Calculated properties

formula, space group, case, method, remark, result
otherwise H-terminated GaN(0001), -, "reaction OH* + H* → O* + H2(g) (elimination from an adsorbed fragment; the group's H leaves with the other site's H) at two neighbouring top atoms (Ga-OH and Ga-H), H-covered to 0.75 monolayer, 1.05 nm² periodic surface cell", HSE06-D3(BJ)//r2SCAN+rVV10, not checked against measurements; the surface rearranged as it relaxed, "reaction energy to the separated products 1.40 eV; ΔE_r to the adsorbed product state, prior to desorption 1.27 eV; ΔE_des of the gaseous product 0.13 eV"
the gas-phase dissociation GaMe(nPr)⁻ → GaMe + nPr⁻, -, -, ωB97M-V//ωB97X-D3(BJ), not checked against measurements, D(0 K) 2.28 eV
"model SiOCH: methylated a-SiO2, 2.8 Si-CH3 nm⁻², 1.4 OH nm⁻²", -, "tris(acetylacetonato)ruthenium adsorbed on a full inhibitor layer of acetic acid (bound by AcOH + OH* → C2H3O2* + H2O; 0.7 per nm²), slab cell with a surface area of 1.45 nm²", HSE06-D3(BJ)//r2SCAN+rVV10, not checked against measurements; crowded by its periodic images; one patch of a glass that a learned potential made; the slab may have a lower form, "adsorption energy for molecular (undissociated) adsorption, negative if favourable -1.18 eV"
thermal ALD of NiSi on Ni/Si-terminated NiSi(111) using Ni(CH2CHCH2)2 and then SiH2Cl2, -, "doses: 10 Pa for 2 s then 100 Pa for 10 s, with 5 s purges", a mean-field microkinetic model on rev-vdW-DF2 (worse than guessing on published processes), "this model missed its lab check; growth from the precursor alone may be false; the model has no sink for the precursor's carbon, so any that stays limits growth; unlimited, CVD-like growth from an endless supply of gas, off the film's composition, with solid C favoured; the precursor alone deposits more if its residues can form a compound; not yet steady", net Ni GPC at 300 °C 0.19 atoms/nm²; net Si GPC at 300 °C 0.00 atoms/nm²
O interstitial defect in a low-density amorphous InGaZnO4 network (5.53 g cm⁻³), -, "peroxo site, q = 0 geometry: d(O–Zn) = 2.09 Å, d(O–In) = 2.12 Å, d(O′–Zn) = 2.14 Å, d(O′–In) = 2.15 Å", HISS, "a learned potential made the glass; not checked against measurements, and a related check on crystals missed; one site in one model", transition level (0/2−) below E_c 1.91 eV; transition level (0/2−) above E_v 1.51 eV
gas-phase reaction AsMe2(OSiMe3) → AsMe2 + OSiMe3, -, -, a collision-limit estimate on ωB97M-V//PBE0-D3(BJ), not checked against measurements, upper limit of log10 k∞ (k∞ in s⁻¹) at 200 °C -20.9; upper limit of log10 k∞ (k∞ in s⁻¹) at 300 °C -13.9; upper limit of log10 k∞ (k∞ in s⁻¹) at 400 °C -9.0
SiH3N(CH3)2 adsorbed on Si-terminated Mo5Si3(110), -, -, RPBE//rev-vdW-DF2, "the same calculation in rev-vdW-DF2 missed its lab check; some starts fell apart, so it may be short-lived", "adsorption energy (negative values indicate binding) -0.54 eV; formation energy referenced to gas-phase CH4, NH3, SiH4 and H2 1.59 eV"
fluorinated m-HfO2(-111) slab with F coverage of 18.3 nm⁻², -, "one impact of a neutral 35 eV Ar atom, incident along the normal, aimed at a point 0.1 Å from the highest Hf atom, on a line that passes 0.54 Å from F 1.8 Å above the top and 0.10 Å from Hf at the top, slab at 0 K", PBEsol on r2SCAN geometries, "not checked against measurements; one trajectory, not a mean", "net impact-induced energy change after slab relaxation, counting departed species at rest and taking the unimpacted slab plus free projectile as zero 1.79 eV"
substitutional Mo on the Rh site at the Σ3 (111)[1-10] symmetric tilt grain boundary of CsCl-type RhAl, -, "on the most open Rh site of the GB, 1 solute/0.61 nm²", DFT (r2SCAN), not checked against measurements, ΔE_seg from a substitutional site in bulk RhAl (negative = attractive) -0.62 eV
gas-phase reaction MoOCl4 + H2O2 → MoO(OOH)Cl3 + HCl, -, -, CCSD(T)//ωB97X-D3(BJ), the same calculation in ωB97M-V missed its lab check on transition metals' reaction enthalpies, enthalpy change of the reaction at 298 K -22.8 kJ mol⁻¹
indium arsenide (InAs), -, "B_i, each chemical potential set to the energy per atom of the pure element", rev-vdW-DF2 with HSE06 band edges, a lower state may be missing; not checked against measurements, E_form (E_F at midgap) 3.20 eV; favored charge state for the Fermi level at the gap center 1 e
gas-phase dissociative ionization e⁻ + RuEt → Ru⁺ + C2H5 + 2 e⁻, -, -, B2GP-PLYP-D3(BJ)//ωB97X-D3(BJ), "not checked against measurements; a species has a lower, rearranged form; an atom's spin-orbit lowering may be too small", reaction threshold energy from thermochemistry at 0 K 9.24 eV
tantalum phosphide (TaP), "I41md, tetragonal", "suspended (001)-oriented film, 2.28 nm in thickness,, asymmetric slab of 16 atomic layers, Ta-terminated top surface", DFT (r2SCAN), "not checked against measurements; magnetic here, unlike the bulk, perhaps spuriously", "energy ΔE above the bulk crystalline phase (T = 0 K) 0.223 eV atom⁻¹; energy relative to bulk, normalised to the nominal surface area (T = 0 K) 2.59 J/m²"
gas-phase Si(SiCl3)Cl2 fragmenting into Si(SiCl3)Cl and atomic chlorine, -, -, B2GP-PLYP-D3(BJ)//ωB97X-D3(BJ), not checked against measurements, bond dissociation energy D_0 3.46 eV
iridium (Ir), "Fm-3m, cubic", "B hopping between interstitial positions, in 1 bar B2H6 + 1 bar H2, dilute limit assumed, compound phases excluded", r2SCAN + harmonic transition-state theory, this method missed its lab check on diffusivities, log₁₀[Φ/(atoms m⁻¹ s⁻¹)] at 100 °C -15.9
single Ti atom adsorbed on Cu(110), -, -, transition-state theory on r2SCAN+rVV10, "this method missed its lab check on barriers; the adatom is metastable, as it's lower once it enters or rearranges the surface; the prefactor is assumed, and may be tenfold off", "site-exchange rate per path with a top-layer atom, 25 °C 2.9e+07 s⁻¹; site-exchange rate per path with a top-layer atom, 100 °C 2.9e+08 s⁻¹; site-exchange rate per path with a top-layer atom, 250 °C 3.9e+09 s⁻¹; site-exchange rate per path with a top-layer atom, 400 °C 1.7e+10 s⁻¹"
*MoO2Cl2 → *MoO2Cl + *Cl over Mo(110), -, -, harmonic transition-state theory on rev-vdW-DF2, this method missed its lab check on barriers; it probably has a faster way to split, log10 of the forward rate constant in s⁻¹ at 200 °C 7.3; log10 of the forward rate constant in s⁻¹ at 300 °C 8.2; log10 of the forward rate constant in s⁻¹ at 400 °C 8.9; base-10 logarithm of the per-site reverse rate constant in s⁻¹ at 300 °C and unit coverages 5.0; log10 of the reaction probability per incident gas molecule at 300 °C 0.0
A-lanthanum oxide, -, "V_O-V_O complex, charge -3, spin 3/2, on the O site with 4 La at a mean 2.39 Å and the O site with 4 La at a mean 2.39 Å, about C2h symmetry, nucleus: La with 5 O at 2.40 to 2.90 Å, with the most spin, mean of 2 alike", r2SCAN on HSE06 geometries, "hardly checked against measurements for such a metal; the ground state is unsure; the orbital term is left out, and may be large; the isotropic part lacks core polarization", isotropic part of the ¹³⁹La hyperfine tensor 196 MHz; ¹³⁹La dipolar hyperfine term A_dip (A∥ = A_iso + 2A_dip) 6.66 MHz
gas-phase dissociative electron attachment e⁻ + PH2(OEt) → PH2⁻ + OEt, -, -, r2SCAN-D4//ωB97X-D3(BJ), not checked against measurements; a structure keeps a stray imaginary mode, reaction threshold energy from thermochemistry at 0 K 1.92 eV
Al(C2H5)3I* → Al(C2H5)2I* + C2H5* on the Al-terminated γ-TiAl (110) surface, -, -, harmonic transition-state theory on rev-vdW-DF2, this method missed its lab check on barriers, log10 of the forward rate constant in s⁻¹ at 200 °C 7.2; log10 of the forward rate constant in s⁻¹ at 300 °C 8.1; log10 of the forward rate constant in s⁻¹ at 400 °C 8.8; base-10 logarithm of the per-site reverse rate constant in s⁻¹ at 300 °C and unit coverages 5.0
cobalt disilicide (CoSi2), "Fm-3m, cubic", "suspended (110)-oriented film, 0.75 nm in thickness,, 4 atomic layers thick, top surface covered by an ordered fluorine overlayer at 5 atoms nm⁻²", DFT (r2SCAN), -, "relaxed interlayer spacing d_1,2 (layers numbered from the top) 1.780 Å; relaxed interlayer spacing d_2,3 (layers numbered from the top) 1.891 Å; relaxed interlayer spacing d_3,4 (layers numbered from the top) 1.826 Å"
the gas-phase reaction MoOF4 + cyclo[NHSiH2NHSiH2] → MoO(cyclo[NSiH2NHSiH2])F3 + HF, -, second reactant: a molecular model of a silazane ring of two Si; surface modeled: silicon nitride, transition-state theory with Eckart tunneling on PBE0-D3(BJ)//ωB97X-D3(BJ) (ωB97X-V for some structures), not checked against measurements; a structure keeps a stray imaginary mode, log10 of the bimolecular rate constant in cm³/(molecule·s) at 100 °C (high-pressure limit) -16.8; log10 of the bimolecular rate constant in cm³/(molecule·s) at 200 °C (high-pressure limit) -16.4; log10 of the bimolecular rate constant in cm³/(molecule·s) at 300 °C (high-pressure limit) -16.1; log10 of the bimolecular rate constant in cm³/(molecule·s) at 400 °C (high-pressure limit) -15.9
the gas-phase dissociative ionization e⁻ + MnO(OH) → Mn(OH)⁺ + O + 2 e⁻, -, -, r2SCAN-D4//ωB97X-D3(BJ), not checked against measurements, reaction threshold energy from thermochemistry at 0 K 12.01 eV
adsorbed Al cluster of size n = 2 on Ta(110), -, most stable flat-lying geometry, r2SCAN+rVV10, -, "shortest intracluster Al–Al distance 2.68 Å; shortest distance to a surface Ta atom 2.63 Å; overall charge state of the cluster from Bader charge analysis 0.23 e; μ_spin(cluster), Hirshfeld 0.0 μB; adhesion energy of the cluster to the support, without cluster relaxation energy (positive = attractive) 6.65 eV"
alpha-alumina, "R-3c, rhombohedral", "Fe_Al, net magnetization 5 μB (q = 0), 4 μB (q = -1)", DFT (r2SCAN), this method missed its lab check, acceptor level (0/−) above E_v 3.72 eV; acceptor level (0/−) below E_c 3.43 eV
Si(111) terminated with one Br per outermost Si atom, -, "etch step (*Si)3SiBr + Br2(g) → (*Si)2SiBr2 + *SiBr (Br2 breaking the Si-Si back bond), A = 1.15 nm² per surface cell", r2SCAN+rVV10, -, zero-point energy contribution to the adsorption energy prior to reaction 0.01 eV
gas-phase reaction BMe2(O2CH) → BHMe2 + CO2, -, -, PBE0-D3(BJ), -, magnitude of the imaginary frequency at the transition state 466 cm-1; R_TS(C-H) for bond breaking 1.628 Å; R_TS(B-O) for bond breaking 1.744 Å; TS B-H bond distance (bond being made) 1.282 Å
"aqueous Ge(SiH3)(OH)2-SiH3 + F⁻ reaction (Ge–Si cleavage, SiGe cluster model)", -, "associative pathway, 3 additional explicit waters, etchant concentration 1 mol/L", ωB97M-V/C-PCM//B3LYP-D4, this method missed its lab check; the change with temperature is unreliable; ωB97M-V's barriers for Ge and SiGe are far above those from measured etch rates, log10 of the reaction rate per bond in 1/s from the Eyring equation at 80 °C with 1 M etchant -5.5
nickel monoaluminide (NiAl), "Pm-3m, cubic", "Zn diffusion by exchange with a vacancy, on the Al sublattice, in a pair with one Al vacancy", PBEsol on r2SCAN geometries, the same calculation in r2SCAN missed its lab check; an upper bound, activation energy of diffusion at a fixed vacancy concentration 1.99 eV
a free-standing (001) film of 6 cation layers cut from polar orthorhombic (Pca21) Hf0.5Zr0.5O2, -, "polar axis c, Hf and Zr in alternate planes, at +3% biaxial strain, with 1 × (OH⁻ added on the positive face and H⁺ added on the negative face) per 28 Å² cell", PBEsol on r2SCAN+rVV10 geometries, "not checked against measurements; includes the effect of the field from its faces' net charge; rough, as the bare film leaves this phase", "energy of reaction of the pristine film with H2O, per charge pair formed on its faces (negative if exothermic) -0.287 eV"
gas-phase WO(OH)2 fragmenting into W(OH)2 and atomic oxygen, -, -, PBE0-D3(BJ)//ωB97X-D3(BJ), not checked against measurements; a ground state's spin is unsure, bond dissociation energy D_0 7.50 eV
gas-phase reaction CoCl2(PMe3) → CoCl2 + PMe3, -, -, ωB97M-V//PBE0-D3(BJ), this method missed its lab check; a ground state's spin is unsure, BDE_298 118.0 kJ mol⁻¹; ΔG_rxn at 298 K and 1 bar 80 kJ mol⁻¹; ΔG_rxn at 500 K and 1 bar 52 kJ mol⁻¹; ΔG_rxn at 700 K and 1 bar 24 kJ mol⁻¹